r²SCAN run on GaZr4C3(0001) surface (P6_3/mmc) finished: surface formation energy = 2.06 J/m2
r²SCAN+rVV10 run on SnSc2Te (Cmcm) finished: magnetic moment = 0.00 μB per atom